First-principles data

r2SCAN predicts that the neutral N vacancy in TiTaAlN (P$\bar{6}$m2) (32-atom supercell, referenced to the pure elements) (remark: doubtful) has a ΔE$_{f}$ of 3.23 eV.
OFR2 gives K substituting for Ba in BaHgSnS4 (Ama2) (1 in 4) (remark: doubtful: it includes the strain energy of another functional's geometry) a substitution energy of 3.65 eV.